Calculated properties

r²SCAN-L gives CrBO4 in I-4 a mean electron effective mass of 4.82 m_e.